First-principles data

At the HSE06+D3 level, chalcopyrite CuBTe2 shows a magnetization M of 0.00 Bohr magnetons per atom.
According to r2SCAN+D4, HfBi6Te2 (space group P-3m1) has a magnetization M of 0.00 Bohr magnetons per atom.
According to r²SCAN, ordered Ge0.5Si0.5As (space group P2/m) has a magnetization M of 0.00 Bohr magnetons per atom.
At the r²SCAN level, LuYGaSbO7 (space group P4122) shows a magnetization M of 0.00 Bohr magnetons per atom.
At the r2SCAN+rVV10 level, NdHf3S6 (space group Cmcm) (remark: 4f moments left out) shows a magnetization M of 0.00 Bohr magnetons per atom.
According to r²SCAN, Ca3Hg3Sb4 (space group P21/m) has a magnetization M of 0.00 Bohr magnetons per atom.
At the r²SCAN level, Mg2GaTi9N12 (space group P-3m1) shows a magnetization M of 0.00 Bohr magnetons per atom.
At the r²SCAN level, Cr3Co2CP (space group Fd-3m) shows a magnetization M of 0.07 Bohr magnetons per atom.
At the r2SCAN+rVV10 level, GeSe (space group Cmc21) shows a magnetization M of 0.00 Bohr magnetons per atom.
According to HSE06+D3, Ga16W2O24Se3S (space group Cm) has a magnetization M of 0.00 Bohr magnetons per atom.
According to r²SCAN, rhombohedral Ba2BiTaO6 has a magnetization M of 0.00 Bohr magnetons per atom.
According to r²SCAN, CaTi2O5 (space group Pmmn) has a magnetization M of 0.00 Bohr magnetons per atom.